DFT results

## Sr2Ni2Si5Ge (Amm2, orthorhombic), under 6 GPa pressure
r2SCAN meta-GGA results
lattice constant a: 5.807 angstrom
unit-cell edge length b: 5.818 angstrom
c-axis lattice parameter: 9.699 angstrom
D_calc: 5.125 g/cm^3
average nearest-neighbor distance ⟨dNN⟩: 2.445 angstrom
minimum first-shell coordination distance d_min of Si: 2.277 angstrom

## PoAl2S4 (I4/m, tetragonal)
r2SCAN meta-GGA results
lattice constant a: 7.573 angstrom
c-axis lattice parameter: 6.065 angstrom
D_calc: 3.735 g/cm^3
average nearest-neighbor distance ⟨dNN⟩: 2.343 angstrom
average distance d_avg from Al to the 4 nearest atoms: 2.272 angstrom

## Sn4Ge7Si (P3m1, trigonal)
GGA-PBEsol results
lattice constant a: 4.172 angstrom
c-axis lattice parameter: 20.90 angstrom
D_calc: 5.330 g/cm^3
average nearest-neighbor distance ⟨dNN⟩: 2.542 angstrom

## Mg3ZnO4 (Cmmm)
r2SCAN meta-GGA results
lattice constant a: 5.959 angstrom
unit-cell edge length b: 8.430 angstrom
c-axis lattice parameter: 2.985 angstrom
D_calc: 4.481 g/cm^3
average nearest-neighbor distance ⟨dNN⟩: 2.096 angstrom
minimum first-shell coordination distance d_min of O: 2.083 angstrom

## Ba4H4At3Cl (I4mm, tetragonal)
r2SCAN meta-GGA results
lattice constant a: 6.614 angstrom
c-axis lattice parameter: 16.44 angstrom
D_calc: 5.628 g/cm^3
average nearest-neighbor distance ⟨dNN⟩: 2.959 angstrom

## KBaSb (F-43m, cubic)
r2SCAN meta-GGA results
lattice constant a: 8.247 angstrom
D_calc: 3.531 g/cm^3
average nearest-neighbor distance ⟨dNN⟩: 3.571 angstrom
average distance d_avg from Sb to the 8 nearest atoms: 3.571 angstrom

## SnSi4Ge5 (Imm2)
r2SCAN meta-GGA results
lattice constant a: 3.995 angstrom
unit-cell edge length b: 20.00 angstrom
c-axis lattice parameter: 5.658 angstrom
D_calc: 4.365 g/cm^3
average nearest-neighbor distance ⟨dNN⟩: 2.418 angstrom
average distance d_avg from Ge to the 4 nearest atoms: 2.451 angstrom

## Cd2Zn2Se3Te (Cm)
r2SCAN meta-GGA results
lattice constant a: 14.13 angstrom
unit-cell edge length b: 4.249 angstrom
c-axis lattice parameter: 7.346 angstrom
D_calc: 5.506 g/cm^3
average nearest-neighbor distance ⟨dNN⟩: 2.524 angstrom
β (conventional cell): 100.1 degrees